Simulation summary

Compound & Symmetry & Theory & Result \\
\hline
Ca$_{2}$SnBi$_{6}$ & No. 12 & r2SCAN+rVV10 & nearest-neighbour spacing d(Bi–Bi) 3.01 Å; d$_{NN}$(Sn–Bi) 3.30 Å; d$_{NN}$(Ca–Bi) 3.34 Å \\
MgRhGa & No. 189 & r2SCAN & d$_{NN}$(Rh–Ga) 2.47 Å; d$_{NN}$(Mg–Rh) 2.73 Å \\
CsAg$_{2}$AuBr$_{8}$ & No. 2 & r2SCAN+rVV10 & nearest-neighbour spacing d(Br–Br) 2.42 Å; d$_{NN}$(Au–Br) 2.45 Å; d$_{NN}$(Ag–Br) 2.63 Å; d$_{NN}$(Cs–Br) 3.74 Å \\
RhPd$_{2}$Al$_{3}$ & No. 123 & r2SCAN & d$_{NN}$(Rh–Al) 2.59 Å; d$_{NN}$(Pd–Al) 2.63 Å \\
LaSn$_{2}$Bi$_{2}$ & No. 63 & r2SCAN+rVV10 & d$_{NN}$(Sn–Bi) 3.26 Å; nearest-neighbour spacing d(Sn–Sn) 3.30 Å; nearest-neighbour spacing d(Bi–Bi) 3.31 Å; d$_{NN}$(La–Bi) 3.32 Å \\
Cs3(SeO4)2 & C2 & r2SCAN & d$_{NN}$(Se–O) 1.64 Å; d$_{NN}$(Cs–O) 3.05 Å \\
Ag$_{3}$BS$_{3}$ & No. 15 & r2SCAN & d$_{NN}$(B–S) 1.82 Å; d$_{NN}$(Ag–S) 2.48 Å \\
Zr$_{2}$Ti$_{4}$Co$_{3}$C$_{3}$ & No. 15 & r2SCAN & d$_{NN}$(Ti–C) 2.10 Å; d$_{NN}$(Zr–C) 2.30 Å; d$_{NN}$(Ti–Co) 2.54 Å \\
C17H17N3Zn & C2/c & r2SCAN+rVV10 & d$_{NN}$(H–C) 1.08 Å; d$_{NN}$(N–C) 1.33 Å; d$_{NN}$(Zn–C) 2.02 Å \\
Hf$_{2}$MoNi & No. 123 & r2SCAN & d$_{NN}$(Hf–Ni) 2.80 Å; d$_{NN}$(Hf–Mo) 2.82 Å \\
NaGaF$_{4}$ & No. 60 & r2SCAN & d$_{NN}$(Ga–F) 1.82 Å; d$_{NN}$(Na–F) 2.20 Å \\
Cs$_{2}$BaOsO$_{6}$ & No. 225 & r2SCAN & d$_{NN}$(Os–O) 1.85 Å; d$_{NN}$(Ba–O) 2.65 Å; d$_{NN}$(Cs–O) 3.21 Å \\
SrAg$_{3}$Au & No. 107 & r2SCAN & d$_{NN}$(Ag–Au) 2.70 Å; nearest-neighbour spacing d(Ag–Ag) 2.78 Å; d$_{NN}$(Sr–Au) 3.24 Å \\
FeNi$_{6}$Pt$_{5}$ & No. 71 & r2SCAN & d$_{NN}$(Ni–Pt) 2.54 Å; d$_{NN}$(Fe–Ni) 2.59 Å \\
Y3CoNi2 & P4/mmm & r2SCAN & d$_{NN}$(Y–Ni) 2.90 Å; d$_{NN}$(Y–Co) 2.92 Å \\
tetragonal ordered Cs$_{0.5}$Rb$_{0.5}$Po$_2$ & P4/mmm, No. 123 & r2SCAN+rVV10 & nearest-neighbour spacing d(Po–Po) 3.32 Å; d$_{NN}$(Rb–Po) 3.81 Å; d$_{NN}$(Cs–Po) 3.96 Å \\
FeCo$_{2}$Ni & No. 67 & r2SCAN & nearest-neighbour spacing d(Co–Co) 2.47 Å; d$_{NN}$(Fe–Ni) 2.47 Å \\
Ca$_{2}$Zn$_{4}$Ga$_{3}$Sn & No. 115 & r2SCAN & d$_{NN}$(Zn–Ga) 2.43 Å; d$_{NN}$(Zn–Sn) 2.70 Å; d$_{NN}$(Ca–Ga) 3.21 Å \\
Rb$_{2}$CrI$_{2}$Cl$_{2}$ & No. 64 & r2SCAN+U+rVV10 & d$_{NN}$(Cr–Cl) 2.39 Å; d$_{NN}$(Cr–I) 2.82 Å; d$_{NN}$(Rb–Cl) 3.41 Å \\
PbInNpBr$_{6}$ & No. 163 & r2SCAN+rVV10 & d$_{NN}$(Np–Br) 2.90 Å; d$_{NN}$(Pb–Br) 3.02 Å; d$_{NN}$(In–Br) 3.25 Å \\
Ca$_{2}$PdCuAl$_{4}$ & No. 38 & r2SCAN & d$_{NN}$(Cu–Al) 2.49 Å; d$_{NN}$(Pd–Al) 2.55 Å; d$_{NN}$(Ca–Pd) 2.89 Å; d$_{NN}$(Ca–Cu) 2.90 Å \\
AlCrSnO$_{6}$ & No. 102 & r2SCAN+U & d$_{NN}$(Cr–O) 1.86 Å; d$_{NN}$(Al–O) 1.89 Å; d$_{NN}$(Sn–O) 2.02 Å \\
Fe$_{6}$CoPt & No. 123 & r2SCAN & d$_{NN}$(Fe–Co) 2.47 Å; nearest-neighbour spacing d(Fe–Fe) 2.47 Å; d$_{NN}$(Fe–Pt) 2.55 Å \\
GaHf2Te4 & C2/m & r2SCAN+rVV10 & d$_{NN}$(Hf–Te) 2.87 Å; d$_{NN}$(Ga–Te) 3.14 Å \\